* adsorbate-free (111) surface of CoSi2 with Si/Co/Si as its top three atomic layers, surface Co atom (bonded to 7 Si, and to W of the adsorbate; 0.2 Å below the adsorbate-free surface's top heavy atom) beside reacted WF6 (split into F5W (on Co and Si) and F (on Si)), coverage 0.91 × 10¹⁴ cm⁻²: PBEsol ΔSCF on r2SCAN+rVV10 geometries (remark: its lab check passed, but had no case like this; other products may be lower) Co 2p3/2 core-level shift with respect to the substrate line 0.68 eV
* 3.12 cat.% Gd + 3.12 cat.% Sc co-doped tetragonal HfO2 (P42/nmc) with compensating O vacancies on 1.56% of O sites, zero stress, one Hf30GdScO63 special quasirandom structure (SQS): PBEsol (remark: the same calculation in r2SCAN+rVV10 missed its lab check; the tetragonal cell is distorted, and is tetragonal only on average) direction-averaged clamped-strain static permittivity 35.8, smallest principal value of εr^S (static) 20.8, intermediate principal clamped static permittivity ε^S 38.4, highest principal component of the static clamped-strain permittivity 48.4
* amorphous InGaZnO4 cooled from the melt at 3 K/ps, O atom (neighbours Ga at 1.86 Å (which has 4 O), Ga at 1.91 Å (5 O), Zn at 2.00 Å (4 O)), defect-free, melt-quenched sample 3, broadened by 1 eV, energy scale aligned to the experimental peak of ZnO: LAK with a full core hole on r2SCAN geometries (remark: not checked against measurements; a learned potential made the glass) O K-edge XANES peak height (absolute cross section, peak 1 of 3) 1.45 Mb, O K-edge XAS intensity at the top of peak 2 of 3 (as a cross section) 0.63 Mb, photoabsorption cross-section σ at the 3rd of 3 O K-edge peaks 0.61 Mb
* As_Se in free-standing monolayer 1T-ZrSe2: r2SCAN+rVV10 (remark: depends on the cell's size; one charge is never the lowest in HSE06 (negative U); such values missed their lab check) charge-state transition level (0/+) referenced to the VBM -0.10 eV, charge-state transition level (0/+) under the CBM 0.94 eV, vacuum-referenced (+1/0) charge transition level -6.09 eV